compound	symmetry	system	functional	remark	result
Sc6RuP2	P31m	Hf substituting for Sc (11-fold site), 1 in 18	LDA	-	electronic density of states near the Fermi level (within about 0.4 eV) 0.980 states/eV per atom
In6Al2P5As3	P1	neutral In vacancy (site 2 of 6), supercell size: 32 atoms	LDA	doubtful	total magnetization of the cell 1.05 μB
TaTi3C4	Pm-3m	neutral C interstitial, 32-atom cell, from the pure elements	HSE06	doubtful: it includes the strain energy of another functional's geometry	formation energy E_f 4.21 eV
MoSn5	I4/mcm	-	PET-OMat-S (machine-learned potential)	-	lowest zone-center optical phonon frequency (negative if imaginary) 44.23 cm^-1
La2Al2Ge	Cmcm	-	r2SCAN	-	volume per atom 25.9 Å³/atom
C15 TiCo2	-	-	LDA	-	electronic density of states near the Fermi level (within about 0.4 eV) 1.425 states/eV per atom
Sc4RuZnGa2	R-3m	Au on the Ru site, 1/4 substitution	HSE06	-	substitution energy E_sub -0.09 eV
wurtzite-derived beryllium silicon nitride	-	Se on the Be site, x_Se = 25%	DD-RSH-CAM	-	calculated maximum gap around the Fermi energy 3.505 eV; calculated HOMO-LUMO gap 3.505 eV